{"formula": "Na3Ca2TaO6", "sg": "No. 70", "xc": "r2SCAN meta-GGA", "heat of formation [eV atom⁻¹]": -2.77}
{"formula": "ZnSnS2", "sg": "Pbcn", "xc": "r2SCAN meta-GGA", "heat of formation [eV atom⁻¹]": -0.69}
{"formula": "Tc3IrSi4", "sg": "No. 146", "xc": "r2SCAN meta-GGA", "heat of formation [eV atom⁻¹]": -0.57}
{"formula": "LiCuTa2O6", "sg": "R3", "xc": "HSE06 hybrid DFT", "heat of formation [eV atom⁻¹]": -2.47}
{"formula": "indium monochloride (InCl)", "sg": "No. 63", "experiment": "InCl (P213): formation enthalpy -44.5 kcal/mol (298 K)", "xc": "r2SCAN+rVV10", "heat of formation [eV atom⁻¹]": -1.00}
{"formula": "K2Sn(BO3)2", "sg": "No. 166", "xc": "r2SCAN+rVV10", "heat of formation [eV atom⁻¹]": -2.35}
{"formula": "ScPtCd", "sg": "No. 107", "xc": "r2SCAN meta-GGA", "heat of formation [eV atom⁻¹]": -0.85}
{"formula": "TiNbSe4", "sg": "No. 10", "xc": "r2SCAN meta-GGA", "heat of formation [eV atom⁻¹]": -1.12}